Computed values

formula	space group	system	method	remark	result	measured
Ru5Co4Ni	P4/m	-	BLYP	doubtful	magnetic moment 0.4 μB/atom	-
AuRhMg₂ (110) surface	Fm3̄m	d_slab = 6.7 Å	HSE	-	work function 4.2 eV	-
W₃Ti₂Hf₃C₄	P3m1	-	SG4	-	density of states within about 0.4 eV of the Fermi level 0.779 states/eV per atom	-
SnNbTi₂	Fm3̄m	neutral titanium vacancy, cell size N_atoms = 32	HSE	-	density of states within about 0.4 eV of the Fermi level 0.602 states/eV per atom	-
RhAu4	I4/m	-	GGA-PBEsol	-	volume 16 Å³/atom	-
Al₆GaP₂As₅	R3m	neutral arsenic vacancy (site 1 of 5), cell size N_atoms = 42	r2SCANh	doubtful	theoretical widest gap near the Fermi level 0.668 eV; net spin moment of the cell 0.500 μB; largest spin moment on one atom 0.060 μB	-
CoRhMnTi (110) surface	F4̄3m	d_slab = 6.3 Å	GGA-PBEsol	-	magnetic moment 1.0 μB/atom	-
Sr2Mg2Sb3	P-1	neutral Mg vacancy (site 2 of 2), 28-atom cell, from the pure elements	PET-OMat-S (machine-learned potential)	-	formation energy 1.9 eV	-
CdBiS2Cl	C2/m	Te substituting for Cl, 1 in 6	GW (G0W0 from r2SCAN)	-	theoretical gap between filled and empty levels 0.880 eV	-
Ni₆Pd (112̄0) surface	R3̄m	d_slab = 6.3 Å	r²SCAN	-	magnetic moment 0.7 μB/atom	-
HfCo₂Si₂	I4/mmm	aluminum-on-silicon substitution, substitution level 1/10	OFR2	-	density of states within about 0.4 eV of the Fermi level 0.528 states/eV per atom	-
Fe₅Ge	P3̄m1	neutral germanium vacancy, Fe-rich environment, 36 atoms per supercell	r²SCAN	-	formation energy 1.8 eV	-
La4As2TeS	Imma	-	GGA-PBEsol	-	formation energy -1.7 eV/atom	-
chalcopyrite SnZnAs₂	-	iron-on-tin substitution, substitution level 1/10	LDA	doubtful: the moment doesn't fit the electron count, so bands are partly filled on this k-mesh	net spin moment of the cell 3.761 μB; largest spin moment on one atom 2.846 μB	-
AlGaPSb (010) surface	Cm	d_slab = 8.2 Å	MACE-MPA-0 (machine-learned potential)	-	surface energy 0.4 J/m2	-
6H hexagonal perovskite Ta₂SrBa₃O₉	-	fluorine-on-oxygen substitution (5-fold site), substitution level 1/18	HSE	doubtful: a missing or small moment may come from starting with too little spin, or none	theoretical widest gap near the Fermi level 4.721 eV; theoretical gap between filled and empty levels 0.000 eV	-
HgZrS₂ (100) surface	C2/c	d_slab = 15.5 Å	GGA-PBEsol	-	work function 5.2 eV	-
Sn₃RuSr	I4mm	-	PET-OMat-S (machine-learned potential)	doubtful: the cell is unstable against strain in DFT	bulk modulus 59 GPa	-
InSb-IV	Cmcm	Te substituting for In (site 2 of 2), 1 in 12	HSE03	-	density of states within about 0.4 eV of the Fermi level 0.362 states/eV per atom	-
Co₂MnSi	P4/mmm	antimony-on-silicon substitution, substitution level 1/8	PBEsol+DMFT	-	largest lasting moment of a d shell in the paramagnet 3.349 μB; largest instantaneous moment of a d shell 3.537 μB	-
La6GeTe3S2	C2/m	(010) surface, 6.4 Å film	r²SCAN	-	surface energy 0.8 J/m2	-
Cu₄Au (010) surface	Immm	d_slab = 5.3 Å	PET-OMat-S (machine-learned potential)	-	surface energy 1.4 J/m2	Cu0.8Au0.2 (alloy): mean surface energy 1.16 J/m² (1123 K)
Ti4Fe5Al	P4/mmm	(110) surface, 4.1 Å film	r²SCAN	doubtful	work function 4.1 eV	-
Mo₈TaTi₃ (001) surface	Immm	d_slab = 14.3 Å	r2SCAN+SOC	-	density of states within about 0.2 eV of the Fermi level 0.938 states/eV per atom	-